Simulation summary

As vacancy near the Al2O3/In-terminated InAs(001) interface, 2.0 Å deep in InAs, measured from interface 1 (upper cation-terminated (001) face of InAs against Al2O3), 4 In neighbours by HISS (remark: one site in one model; one charge is only metastable; includes a wider rearrangement of the stack; not converged with the cell's size; the same calculation in HSE06 missed its lab check) -> -2/-3 trap level above the InAs valence band edge 1.35 eV